Calculated properties

* initially bare Si(100), with buckled dimers (p(2×2)), then modified (added HF: 6.8 per nm²), recoil ejection of F from the surface, kick along the outward normal to the F atom, which has 1 F-Si bond to the surface and is outermost, 1.18 nm² cell at 0 K, one trajectory after a recoil of 8.629 eV: r2SCAN molecular dynamics restoring force F acting on the recoiling F atom at 5.96 fs 4.42 eV/Å, restoring force F acting on the recoiling F atom at 12.88 fs 3.77 eV/Å, restoring force F acting on the recoiling F atom at 21.25 fs 2.78 eV/Å, restoring force F acting on the recoiling F atom at 30.25 fs 1.73 eV/Å, restoring force F acting on the recoiling F atom at 42.25 fs 1.03 eV/Å, restoring force F acting on the recoiling F atom at 57.25 fs 0.59 eV/Å